rev-vdW-DF2//r²SCAN+rVV10 gives the reaction Ga* + 3 F* + HI(g) → Ga vacancy + GaF2I(g) + HF(g) at a top Ga atom (originally bonded to 5 F) on GaF3(01-12) at its fivefold site (2.01 nm² cell) (remark: r2SCAN+rVV10 missed its lab check on which materials etch) an overall reaction energy per atom removed of 3.10 eV.
HSE06-D3(BJ)//r²SCAN+rVV10 predicts that the reaction Sc* + 3 F* + 3 SiCl4(g) → Sc vacancy + ScCl3(g) + 3 SiFCl3(g) at a top Sc atom (originally bonded to 5 F) on fivefold-coordinated site on ScF3(100) (1.62 nm² cell) (remark: r2SCAN+rVV10 missed its lab check on which materials etch; the vacancy's form may be peculiar to r2SCAN+rVV10) has an overall reaction energy per atom removed of 4.75 eV.
ωB97M-V//r²SCAN+rVV10 gives the etch reaction ZrF4(s) + HBr(g) → ZrF3Br(g) + HF(g) of crystalline ZrF4 (C2/c) (remark: only r2SCAN+rVV10 has a lab check's verdict) an overall reaction energy per atom removed of 2.83 eV.
ωB97M-V//r²SCAN+rVV10 gives the reaction Hf* + 4 F* + 3 Zn(C2H5)2(g) → Hf vacancy + HfF(C2H5)3(g) + 3 ZnF(C2H5)(g) at a top Hf atom (originally bonded to 6 F) on HfF4(100) slab (1.52 nm² cell) (remark: r2SCAN+rVV10 missed its lab check on which materials etch) an overall reaction energy per atom removed of 7.22 eV.
RPBE//r²SCAN+rVV10 predicts that the etch reaction InF3(s) + Hhfac(g) → InF2(hfac)(g) + HF(g) of crystalline InF3 (R-3c) (remark: only r2SCAN+rVV10 has a lab check's verdict) has an overall reaction energy per atom removed of 1.46 eV.
HSE06-D3(BJ)//r²SCAN+rVV10 gives the etch reaction AlF3(s) + CH3SH(g) → AlF2(SCH3)(g) + HF(g) of bulk AlF3 (R-3c) (remark: only r2SCAN+rVV10 has a lab check's verdict) an overall reaction energy per atom removed of 3.77 eV.
ωB97M-V//r²SCAN+rVV10 predicts that the reaction Ga* + 3 F* + HBr(g) → Ga vacancy + GaF2Br(g) + HF(g) at a top Ga atom (originally bonded to 3 F and 2 O) on surface-fluorinated β-Ga2O3(010), 11.6 F nm⁻² (1.37 nm² cell) (remark: r2SCAN+rVV10 missed its lab check on which materials etch; the surface is metastable, as it has a lower form) has an overall reaction energy per atom removed of 4.33 eV.
RPBE//r²SCAN+rVV10 predicts that the reaction Ni* + 2 Cl* + THF(g) → Ni vacancy + NiCl2(THF)(g) at a top Ni atom (originally bonded to 5 Cl) on NiCl2(10-14) slab (1.44 nm² cell) (remark: not checked against measurements) has an overall reaction energy per atom removed of 1.00 eV.
HSE06-D3(BJ)//r²SCAN+rVV10 predicts that the reaction Hf* + 4 iPrOH(g) → Hf vacancy holding 4 H + Hf(OiPr)4(g) at a top Hf atom (originally bonded to 6 O) on m-HfO2(-111), clean surface (1.31 nm² cell) (remark: r2SCAN+rVV10 missed its lab check on which materials etch; the last uptake includes an O atom's return to its site) has an overall reaction energy per atom removed of -0.56 eV.
RPBE//r²SCAN+rVV10 gives the etch reaction ZnF2(s) + H2(g) → ZnHF(g) + HF(g) of bulk ZnF2 (P42/mnm) (remark: only r2SCAN+rVV10 has a lab check's verdict) an overall reaction energy per atom removed of 1.45 eV.
ωB97M-V//r²SCAN+rVV10 gives the reaction Hf* + 4 F* + 4 HI(g) → Hf vacancy + HfI4(g) + 4 HF(g) at a top Hf atom (originally bonded to 6 F) on amorphous HfF4 (1.39 nm² cell) (remark: r2SCAN+rVV10 missed its lab check on which materials etch; one site of one small amorphous model) an overall reaction energy per atom removed of 4.42 eV.
RPBE//r²SCAN+rVV10 predicts that the reaction La* + 3 F* + HNMe2(g) → La vacancy + LaF2(NMe2)(g) + HF(g) at a top La atom (originally bonded to 9 F) on LaF3(0001) slab (1.33 nm² cell) (remark: r2SCAN+rVV10 missed its lab check on which materials etch) has an overall reaction energy per atom removed of 4.57 eV.
HSE06-D3(BJ)//r²SCAN+rVV10 gives the reaction Al* + 3 F* + Hdmae(g) → Al vacancy + AlF2(dmae)(g) + HF(g) (dmae = 2-dimethylaminoethoxide) at a top Al atom (originally bonded to 3 O and 3 F) on fluorinated α-Al2O3(0001) with 15.3 F/nm² (1.37 nm² cell) (remark: r2SCAN+rVV10 missed its lab check on which materials etch) an overall reaction energy per atom removed of 3.72 eV.
RPBE//r²SCAN+rVV10 gives the etch reaction LaCl3(s) + 2 Hhfac(g) → LaCl(hfac)2(g) + 2 HCl(g) of bulk LaCl3 (P63/m) (remark: only r2SCAN+rVV10 has a lab check's verdict) an overall reaction energy per atom removed of 0.82 eV.
ωB97M-V//r²SCAN+rVV10 gives the reaction Al* + 3 F* + 3 Sn(acac)2(g) → Al vacancy + Al(acac)3(g) + 3 SnF(acac)(g) at a top Al atom (originally bonded to 4 F and 2 O) on amorphous AlOF (in a rebuilt form of the surface, 1.39 nm² cell) (remark: r2SCAN+rVV10 missed its lab check on which materials etch; one site of one small amorphous model) an overall reaction energy per atom removed of 3.62 eV.
r²SCAN+rVV10 predicts that the reaction Ru* + 3 HCOOH(g) → Ru(HCOO)3(g) + 1.5 H2(g) at the added Ru atom (originally bonded to 3 Ru) on Ru(0001) + adatom (1.57 nm² cell) (remark: not checked against measurements) has an overall reaction energy per atom removed of 0.58 eV.